We ran r2SCAN+U+rVV10 on FeWBr3Cl3 (space group Cc, #9) and found that its largest atomic moment is 3.60 μB, its magnetisation is 0.00 T and its lead of parallel spins over the best other order is -9 meV per magnetic atom. We ran r2SCAN+rVV10 on Bi2WO7 (space group Pca21, #29) and found that its largest atomic moment is 0.58 μB, its magnetisation is 0.00 T and its lead of parallel spins over the best other order is -7 meV per magnetic atom.